At the HISS level, a near-interface P–H complex (P on the Ge site) in GeO2/Ge(001) (at a depth of 3.6 Å in the Ge from interface 1) (remark: one site in one model; shallow levels aren't counted) shows a stable charge across the gap of Ge of 0.00 e.